Simulation summary

vdW-DF2 gives H2S on an otherwise clean Pd(111) surface (coverage 0.95 per nm², intact) a minimum S-Pd distance between adsorbate S and surface Pd of 2.45 Å.